Calculated properties

- orthorhombic HfO2(100) on amorphous Al2O3, O atom (bonded to 2 Al at 1.67 to 1.68 Å with an angle of 159°; 2.4 Å into the amorphous Al2O3 from the interface) in a stack: PBEsol ΔSCF on HSE06 geometries (remark: atoms' shifts narrowly missed their lab check; one small model of the interface) O 1s binding energy shift relative to the average inside the amorphous Al2O3 -1.16 eV, initial-state contribution to the O 1s core-level shift relative to the mean line inside the amorphous Al2O3 -1.06 eV, final-state screening component of the O 1s XPS shift from the mean line in the bulk-like region of the amorphous Al2O3 -0.10 eV
- tetragonal HfSiO4 [I41/amd], complex of Y substituting for Hf and P substituting for Si, charge 0, atom: O with 1 P at 1.53 Å, 1 Hf at 2.21 Å and 1 Y at 2.43 Å, 1.5 Å from the defect: HSE06 ΔSCF on r2SCAN geometries (remark: such values missed their lab check) O 1s binding energy shift with respect to the pristine bulk 0.92 eV
- amorphous In-Ga oxide (In:Ga = 1:1), O atom (neighbours Ga at 1.96 Å (which has 4 O), Ga at 2.00 Å (4 O), In at 2.15 Å (5 O), In at 2.23 Å (6 O); 2.98 Å from the defect) at an O vacancy (charge +2; the missing O was bonded to 1 In and 2 Ga; nearest metals In at 2.2 Å, Ga at 2.4 Å, Ga at 2.8 Å, In at 2.9 Å and In at 3.4 Å): HSE06 ΔSCF on r2SCAN geometries (remark: not checked against measurements; a learned potential made the glass; includes a lasting rearrangement of the glass; without the cell's charged background, about 0.2 eV higher per unit of positive charge) core-electron binding energy shift ΔCEBE of O 1s from the O mean in the defect-free film 1.10 eV
- alpha-quartz GeO2 [P3121], Al on Ge's site next to interstitial H, charge 0, atom: O with 1 H at 0.99 Å, 1 Ge at 1.82 Å and 1 Al at 1.89 Å, 1.0 Å from the defect: r2SCAN ΔSCF (remark: such values missed their lab check) O 1s binding energy shift with respect to the pristine bulk 2.08 eV, initial-state O 1s binding-energy shift with respect to the pristine crystal 1.40 eV, final-state contribution to the O 1s core-level shift relative to the perfect crystal 0.68 eV
- monoclinic ZrO2 [P21/c], complex of Y substituting for Zr and C substituting for O, charge +3, on the O site with 3 Zr at 2.05 to 2.16 Å, atom: O with 1 C at 1.30 Å, 2 Zr at 2.27 to 2.57 Å and 1 Y at 2.29 Å, 1.3 Å from the defect: r2SCAN ΔSCF (remark: such values missed their lab check) oxygen 1s core-electron binding energy minus its value at the same site in the defect-free lattice 3.64 eV, O 1s BE shift referenced to the mean over O sites in the pristine host 3.42 eV, O 1s BE shift due to initial-state effects, relative to the same lattice site in the pristine bulk 3.08 eV, final-state contribution to the O 1s core-level shift relative to the same site in the perfect crystal 0.56 eV
- ZrSiO4 [I41/amd], F on O's site next to a vacancy of O, charge -1, atom: O with 1 Si at 1.60 Å and 2 Zr at 2.04 to 2.70 Å, 4.2 Å from the defect: HSE06 ΔSCF on r2SCAN geometries (remark: such values missed their lab check) O 1s binding energy shift with respect to the pristine bulk -0.93 eV
- amorphous HfO2 on amorphous InGaZn4O7, O atom (bonded to 1 H at 0.97 Å and 2 Hf at 2.13 to 2.18 Å; bonded to the added H; 4.4 Å into the amorphous HfO2 from the interface) at an O vacancy with added H (charge +3; 5.1 Å into the amorphous HfO2 from the interface) in a stack: PBEsol ΔSCF on HSE06 geometries (remark: atoms' shifts narrowly missed their lab check; one small model of the interface; includes a wider rearrangement of the stack; atoms move off their sites; the passivant doesn't stay bonded at the defect; the defect has rebonded away from its first site) change in the same atom's O 1s binding energy on introducing the defect 2.30 eV, O 1s binding-energy shift excluding final-state screening, vs. the same atom with no defect 1.45 eV, final-state term of ΔE_B(O 1s) relative to the same atom in the defect-free model 0.85 eV
- amorphous In-Ga-Zn oxide (In:Ga:Zn = 2:1:3), O atom (neighbours Ga at 1.85 Å (which has 4 O), Zn at 2.06 Å (3 O), In at 2.12 Å (5 O), Zn at 2.16 Å (4 O); 2.47 Å from the defect) at an O vacancy (charge 0; the missing O was bonded to 1 Ga and 2 Zn; nearest metals Ga at 1.4 Å, Zn at 1.5 Å, Zn at 2.1 Å, Zn at 3.1 Å and In at 3.5 Å): r2SCAN ΔSCF (remark: not checked against measurements; a learned potential made the glass) core-electron binding energy shift ΔCEBE of O 1s from the O mean in the defect-free film 0.19 eV
- amorphous Ga2O3, O atom (of a hydroxyl; neighbours Ga at 1.87 Å (which has 4 O), Ga at 1.98 Å (5 O); H at 0.983 Å; 0.98 Å from the defect) at interstitial H (charge +1; as a hydroxyl; nearest metals Ga at 2.4 Å, Ga at 2.5 Å, Ga at 2.8 Å, Ga at 3.0 Å and Ga at 3.1 Å): LAK ΔSCF on r2SCAN geometries (remark: a learned potential made the glass; includes a lasting rearrangement of the glass; without the cell's charged background, about 0.2 eV higher per unit of positive charge) core-electron binding energy shift ΔCEBE of O 1s from the O mean in the defect-free film 1.25 eV
- In-Ga-Zn oxide (amorphous, 3:2:1 metal atomic ratio), O atom (neighbours In at 2.04 Å (which has 5 O), In at 2.07 Å (5 O), In at 2.28 Å (7 O); 3.88 Å from the defect) at an O vacancy with one H 2.9 Å away (charge -1; as H on metal; the missing O was bonded to 1 In, 1 Ga and 2 Zn; the metals nearest to the vacant site are Ga at 1.7 Å, In at 1.9 Å, Zn at 2.2 Å, Zn at 2.3 Å and In at 3.6 Å): LAK ΔSCF on r2SCAN geometries (remark: not checked against measurements; a learned potential made the glass; it may ionize in a larger cell; metals trap two of the electrons, and in HSE06 such forms are almost never as stable as charge +1; without the cell's charged background, about 0.2 eV higher per unit of positive charge) core-electron binding energy shift ΔCEBE of O 1s from the O mean in the defect-free film -0.83 eV
- amorphous SiO2 on amorphous InGaZnO4, O atom (bonded to 2 Si at 1.62 Å with an angle of 123°; 4.8 Å from the defect's centre; 5.7 Å into the amorphous SiO2 from the interface) at an O vacancy (charge 0; 3.2 Å into the amorphous SiO2 from the interface) in a stack: r2SCAN ΔSCF on HSE06 geometries (remark: atoms' shifts narrowly missed their lab check; one small model of the interface) change in the same atom's O 1s binding energy on introducing the defect -0.02 eV
- α-cristobalite SiO2(101) with 4.9 single silanols per nm², O atom (in C4H10BO2; bonded to B and C; one of 2 alike) of the adsorbed product of the step O-H* + B(OEt)3 → O-B(OEt)2* + EtOH, coverage 0.61 per nm²: r2SCAN ΔSCF on r2SCAN+rVV10 geometries (remark: not checked against measurements; the product may have lower forms) core-level O 1s binding-energy shift (relative to O bonded to B and C in gaseous B(OEt)3) 0.10 eV, initial-state part of the O 1s shift (relative to O bonded to B and C in gaseous B(OEt)3) 0.70 eV, final-state (screening) part of the O 1s shift (relative to O bonded to B and C in gaseous B(OEt)3) -0.60 eV
- all-amorphous Al2O3-on-InGa3Zn2O8 stack, O atom (bonded to 1 O at 1.48 Å and 2 In at 2.07 to 2.44 Å; 2.8 Å from the defect's centre; 5.8 Å into the amorphous InGa3Zn2O8 from the other interface) at interstitial O (charge 0; 6.4 Å into the amorphous InGa3Zn2O8 from the interface) in a stack: r2SCAN ΔSCF on HSE06 geometries (remark: atoms' shifts narrowly missed their lab check; one small model of the interface; includes a wider rearrangement of the stack; atoms move off their sites; a final state kept from drawing electrons into an empty level) change in the same atom's O 1s binding energy on introducing the defect 1.48 eV
- amorphous Al2O3 on (-201) β-Ga2O3, O atom (bonded to 4 Ga at 1.90 to 2.19 Å; 4.8 Å from the defect's centre; 3.5 Å into the β-Ga2O3 from the interface) at an O vacancy (charge +2; 3.1 Å into the β-Ga2O3 from the interface) in a stack: PBEsol ΔSCF on HSE06 geometries (remark: atoms' shifts narrowly missed their lab check; one small model of the interface; the glass has partly ordered) change in the same atom's O 1s binding energy on introducing the defect 0.51 eV, O 1s binding-energy shift excluding final-state screening, vs. the same atom with no defect 0.73 eV, final-state term of ΔE_B(O 1s) relative to the same atom in the defect-free model -0.22 eV
- Ru(0001)/amorphous SiO2/Ru(0001) with an excess of 1.1 O atoms nm⁻², O atom (bonded to 1 Si at 1.58 Å and 1 La at 2.25 Å with an angle of 110°; bonded to the added La; 3.5 Å into the amorphous SiO2 from the electrode's outer plane) at La on Si's site (2.8 Å into the amorphous SiO2 from the electrode's outer plane) in a stack: PBEsol ΔSCF on r2SCAN geometries (remark: atoms' shifts narrowly missed their lab check; one small model of the interface) change in the same atom's O 1s binding energy on introducing the defect -1.92 eV, O 1s binding-energy shift excluding final-state screening, vs. the same atom with no defect -1.40 eV, final-state term of ΔE_B(O 1s) relative to the same atom in the defect-free model -0.52 eV
- In-Ga-Zn oxide (amorphous, 10:1:1 metal atomic ratio), O atom (neighbours Ga at 1.88 Å (which has 5 O), Zn at 1.93 Å (4 O), In at 2.13 Å (5 O); 1.88 Å from the defect) at an O vacancy (charge +2; the missing O was bonded to 2 In and 1 Zn; nearest metals Zn at 2.2 Å, In at 2.3 Å, In at 2.9 Å, Ga at 3.0 Å and In at 3.6 Å): LAK ΔSCF on r2SCAN geometries (remark: not checked against measurements; a learned potential made the glass; without the cell's charged background, about 0.2 eV higher per unit of positive charge) core-electron binding energy shift ΔCEBE of O 1s from the O mean in the defect-free film 0.39 eV
- In-Ga-Zn oxide (amorphous, 1:2:1 metal atomic ratio), O atom (neighbours Ga at 1.84 Å (which has 4 O), Ga at 1.90 Å (5 O), In at 2.39 Å (5 O)), pristine, quenched model 6: r2SCAN ΔSCF (remark: not checked against measurements; a learned potential made the glass) core-electron binding energy shift ΔCEBE of O 1s from the O mean in the defect-free film -0.18 eV
- hexagonal La2O3, complex of N substituting for O and F substituting for O, charge -2, on the O site with 6 La at 2.73 Å and the O site with 4 La at 2.37 to 2.45 Å, atom: O with 4 La at 2.34 to 2.47 Å, 4.0 Å from the defect: PBEsol ΔSCF on r2SCAN geometries (remark: such values missed their lab check) oxygen 1s core-electron binding energy minus its value at the same site in the defect-free lattice -0.31 eV, O 1s BE shift referenced to the mean over O sites in the pristine host -0.18 eV
- amorphous In-Zn oxide (In:Zn = 2:1), O atom (neighbours In at 2.00 Å (which has 4 O), In at 2.08 Å (5 O), In at 2.11 Å (5 O)), defect-free, quenched sample 7: LAK ΔSCF on r2SCAN geometries (remark: not checked against measurements; a learned potential made the glass) core-electron binding energy shift ΔCEBE of O 1s from the O mean in the defect-free film 0.05 eV
- underdense amorphous InGaZnO4 of density 5.53 g/cm³, O atom (neighbours Ga at 1.82 Å (which has 4 O), In at 2.13 Å (3 O), In at 2.20 Å (6 O); 2.95 Å from the defect) at an O vacancy with one H 2.7 Å away (charge -1; as H on metal; the missing O was bonded to 2 In and 1 Zn; the metals nearest to the vacant site are Zn at 1.7 Å, In at 1.7 Å, In at 2.3 Å, Zn at 3.2 Å and In at 3.3 Å): HSE06 ΔSCF on r2SCAN geometries (remark: not checked against measurements; a learned potential made the glass; metals trap two of the electrons, and in HSE06 such forms are almost never as stable as charge +1; without the cell's charged background, about 0.2 eV higher per unit of positive charge) core-electron binding energy shift ΔCEBE of O 1s from the O mean in the defect-free film -0.36 eV
- Ti3AlC(001)/a-HfO2/Ti3AlC(001) stack, O atom (bonded to 1 Ti at 2.04 Å and 2 Hf at 2.04 to 2.08 Å; 2.4 Å from the defect's centre; 2.2 Å into the amorphous HfO2 from the electrode's outer plane) at interstitial H (0.9 Å outside the electrode's outer plane) in a stack: LAK ΔSCF on r2SCAN geometries (remark: atoms' shifts narrowly missed their lab check; one small model of the interface; the stack's own moments are left out) change in the same atom's O 1s binding energy on introducing the defect -0.19 eV
- bare Rh(111), O atom (in CH2O; bonded to C, and to 2 Rh of the surface) of the adsorbed product of the step OMe* → H2C=O* + H* (earlier: OMe is adsorbed alone), coverage 1.01 per nm²: r2SCAN ΔSCF on r2SCAN+rVV10 geometries (remark: not checked against measurements; the product may have lower forms) core-level O 1s binding-energy shift (relative to O bonded to H and C in gaseous MeOH, after adding the adsorbate-free surface's work function) -3.51 eV, initial-state part of the O 1s shift (relative to O bonded to H and C in gaseous MeOH, after adding the adsorbate-free surface's work function) 1.82 eV, final-state (screening) part of the O 1s shift (relative to O bonded to H and C in gaseous MeOH, after adding the adsorbate-free surface's work function) -5.33 eV
- In-Zn-O in the amorphous phase (In:Zn at. ratio 1:2), O atom (neighbours Zn at 1.94 Å (which has 5 O), Zn at 1.97 Å (4 O), Zn at 1.97 Å (5 O), Zn at 2.02 Å (4 O); 2.39 Å from the defect) at interstitial H (charge -1; as H on metal; nearest metals Zn at 1.7 Å, Zn at 1.7 Å, Zn at 2.6 Å, Zn at 2.7 Å and Zn at 2.9 Å): LAK ΔSCF on r2SCAN geometries (remark: not checked against measurements; a learned potential made the glass; usually not the lowest form at this charge; includes a lasting rearrangement of the glass; without the cell's charged background, about 0.2 eV higher per unit of positive charge) core-electron binding energy shift ΔCEBE of O 1s from the O mean in the defect-free film -0.56 eV
- Al2O3 on Al0.25Ga0.75N(0001), O atom (bonded to 3 Al at 1.71 to 1.86 Å; 5.0 Å from the defect's centre; 5.1 Å into the amorphous Al2O3 from the interface at the Ga face (0001) of Al0.25Ga0.75N) at an O vacancy (charge 0; 3.6 Å into the amorphous Al2O3 from the interface at the Ga face (0001) of Al0.25Ga0.75N) in a stack: PBEsol ΔSCF on HSE06 geometries (remark: atoms' shifts narrowly missed their lab check; one small model of the interface; the glass has partly ordered) change in the same atom's O 1s binding energy on introducing the defect -0.02 eV, O 1s binding-energy shift excluding final-state screening, vs. the same atom with no defect -0.02 eV, final-state term of ΔE_B(O 1s) relative to the same atom in the defect-free model 0.00 eV